| Formula | System | Method | Remark | Energy relative to AbbA BaC stacking [meV per unit cell] | Interlayer spacing between the facing atomic planes [Å] | Electrostatic potential step (vacuum above minus below) [mV] |
|---|---|---|---|---|---|---|
| AbbA AcB-stacked ZrSSe/GaSe heterobilayer with ZrSSe on top, ordered Se-Zr-S from the bottom | stacking order: bottom → top, anions: uppercase, in-plane lattices: strained to match | r2SCAN+rVV10 | not checked against measurements | 62.57 | 3.814 | -52.5 |